DFT results

CrCmOS₂ (space group No. 12) / r²SCAN / electron density of states mass 4.8 m_e / effective density of conduction states at 300 K 2.6e+20 per cm³ / distance to the next conduction band of its spin 0.77 eV / hole mass 0.51 m_e / hole density of states mass 0.94 m_e / effective density of valence states at 300 K 2.3e+19 per cm³
ordered Cs₀.₅K₀.₃₇₅Na₀.₁₂₅Br (space group No. 166) / r2SCAN+rVV10 / electron density of states mass 0.38 m_e / effective density of conduction states at 300 K 5.9e+18 per cm³ / distance to the next conduction band 0.57 eV / hole mass 3.9 m_e / hole density of states mass 4.4 m_e / effective density of valence states at 300 K 2.4e+20 per cm³
CaRuF5 (space group P21/c) / r²SCAN / electron density of states mass 34 m_e / effective density of conduction states at 300 K 5e+21 per cm³ / distance to the next conduction band of its spin 0.00 eV / hole mass 8.3 m_e / hole density of states mass 16 m_e / effective density of valence states at 300 K 1.6e+21 per cm³
Na₂ZnTi₃O₈ (space group No. 160) / r²SCAN / electron density of states mass 4.0 m_e / effective density of conduction states at 300 K 2e+20 per cm³ / distance to the next conduction band 0.00 eV / hole mass 1.9 m_e / hole density of states mass 6.1 m_e / effective density of valence states at 300 K 3.8e+20 per cm³
Li₃AgO₃ (space group No. 136) / r²SCAN / electron density of states mass 2.6 m_e / effective density of conduction states at 300 K 1e+20 per cm³ / distance to the next conduction band 0.00 eV / hole mass 2.3 m_e / hole density of states mass 3.7 m_e / effective density of valence states at 300 K 1.8e+20 per cm³
C₈H₁₄CuO₁₂ (space group No. 4) / r2SCAN+rVV10 / electron density of states mass 18 m_e / effective density of conduction states at 300 K 2e+21 per cm³ / distance to the next conduction band of its spin 0.00 eV / distance to the conduction bottom of the other spin 2.76 eV / hole density of states mass 16 m_e / effective density of valence states at 300 K 1.6e+21 per cm³
Y9AlSi3S21 (space group R3) / r²SCAN / electron density of states mass 1.4 m_e / effective density of conduction states at 300 K 4.1e+19 per cm³ / distance to the next conduction band 0.13 eV / hole mass 6.3 m_e / hole density of states mass 4.9 m_e / effective density of valence states at 300 K 2.7e+20 per cm³
BaCaLaSbO₆ (space group No. 2) / r²SCAN / electron density of states mass 0.70 m_e / effective density of conduction states at 300 K 1.5e+19 per cm³ / distance to the next conduction band 0.17 eV / hole mass 3.3 m_e / hole density of states mass 5.8 m_e / effective density of valence states at 300 K 3.5e+20 per cm³
NaBaMoN₃ (space group No. 15) / r²SCAN / electron density of states mass 4.3 m_e / effective density of conduction states at 300 K 2.3e+20 per cm³ / distance to the next conduction band 0.43 eV / hole mass 1.4 m_e / hole density of states mass 2.0 m_e / effective density of valence states at 300 K 6.9e+19 per cm³
Cs3Dy2YS6 (space group C2/m) / r2SCAN+rVV10 / electron density of states mass 1.2 m_e / effective density of conduction states at 300 K 3.1e+19 per cm³ / distance to the next conduction band 0.58 eV / hole mass 0.99 m_e / hole density of states mass 1.9 m_e / effective density of valence states at 300 K 6.6e+19 per cm³
Ca₆N₃I₂Cl (space group No. 164) / r²SCAN / electron density of states mass 1.5 m_e / effective density of conduction states at 300 K 4.5e+19 per cm³ / distance to the next conduction band 0.07 eV / hole mass 3.7 m_e / hole density of states mass 4.3 m_e / effective density of valence states at 300 K 2.3e+20 per cm³
LiBa4Np3O12 (space group Im-3m) / r²SCAN / electron density of states mass 15 m_e / effective density of conduction states at 300 K 1.5e+21 per cm³ / distance to the next conduction band of its spin 0.00 eV / hole mass 27 m_e / hole density of states mass 18 m_e / effective density of valence states at 300 K 1.9e+21 per cm³
ordered Cs₀.₅Rb₀.₅Li₂Sb (space group No. 25) / r2SCAN+rVV10 / electron density of states mass 0.29 m_e / effective density of conduction states at 300 K 4e+18 per cm³ / distance to the next conduction band 0.63 eV / hole mass 0.48 m_e / hole density of states mass 1.1 m_e / effective density of valence states at 300 K 2.9e+19 per cm³
MnAs2S4 (space group C2/m) / r2SCAN+rVV10 / electron density of states mass 1.1 m_e / effective density of conduction states at 300 K 3.1e+19 per cm³ / distance to the next conduction band of its spin 0.03 eV / hole mass 2.4 m_e / hole density of states mass 4.4 m_e / effective density of valence states at 300 K 2.3e+20 per cm³
RbCeHgTe₃ (space group No. 63) / r2SCAN+rVV10 / electron density of states mass 0.30 m_e / effective density of conduction states at 300 K 4.1e+18 per cm³ / distance to the next conduction band of its spin 0.20 eV / hole density of states mass 29 m_e / effective density of valence states at 300 K 4e+21 per cm³ / distance to the next valence band of its spin 0.00 eV
SrLa₂Sc₂O₇ (space group No. 139) / r²SCAN / electron density of states mass 1.1 m_e / effective density of conduction states at 300 K 2.8e+19 per cm³ / distance to the next conduction band 0.55 eV / hole mass 2.8 m_e / hole density of states mass 7.2 m_e / effective density of valence states at 300 K 4.8e+20 per cm³